[HSE06] CaLa (space group P4/nmm): near-Fermi-level density of states (DOS, window half-width ≈ 0.2 eV) = 1.081 states/eV per atom